According to PBE0, Hf on Zr's site next to Si on Zr's site in monoclinic ZrO2 [P21/c] (remark: some electrons of Hf_Zr–Si_Zr(-2) may be the host's own; some electrons of Si_Zr(-2) may be the host's own) has an Eb for (Hf_Zr-Si_Zr)′′ from Hf_Zr× + Si_Zr′′ (energy released on pairing) of 0.02 eV.
According to r²SCAN, the Ge–C complex (Ge_Al–C_Al) in sapphire (aluminium oxide) (remark: C_Al–Ge_Al(-3) has rearranged away from the named sites; the host may rearrange around C_Al–Ge_Al(-3); the host may rearrange around C_Al(-2)) has an Eb for (C_Al-Ge_Al)′′′ from C_Al′′ + Ge_Al′ (energy released on pairing) of 1.92 eV.